Simulation summary

r2SCAN gives Pb₃CrO₆ in Cmc2₁, No. 36 a modulus of rigidity (G) of 9 GPa and a tensile modulus of 26 GPa.
r2SCAN predicts that Al8SbAs7 in F-43m has a modulus of rigidity (G) of 43 GPa and a tensile modulus of 107 GPa.
r2SCAN+U gives johannsenite (CaMnSi₂O₆) a modulus of rigidity (G) of 58 GPa and a tensile modulus of 147 GPa.
r2SCAN predicts that Ti₂NbC in C2/m, No. 12 has a modulus of rigidity (G) of 55 GPa and a tensile modulus of 148 GPa.
r2SCAN+U predicts that AgFe2Mo3O12 in P-1 has a modulus of rigidity (G) of 26 GPa and a tensile modulus of 66 GPa.
r2SCAN+U+rVV10 gives Fe19Si12O48 in P-1 a modulus of rigidity (G) of 66 GPa and a tensile modulus of 171 GPa.
r2SCAN predicts that HfCoGa₂ in I4mm, No. 107 has a modulus of rigidity (G) of 82 GPa and a tensile modulus of 209 GPa.
r2SCAN predicts that half-Heusler MgNiSb has a modulus of rigidity (G) of 51 GPa and a tensile modulus of 128 GPa.